| Crystal | Symmetry | Method | ⟨q_Bader⟩(Rb) [e] | ⟨q_Bader⟩(Ba) [e] | ⟨q_Bader⟩(U) [e] | ⟨q_Bader⟩(Br) [e] |
|---|---|---|---|---|---|---|
| RbBaUBr6 | P-31c, trigonal | r2SCAN+U | 0.88 | 1.58 | 2.03 | -0.75 |